## Cu, neutral Cu(i) defect, 27-atom supercell, referenced to the pure elements
EAM (force field) results
formation energy: 3.32 eV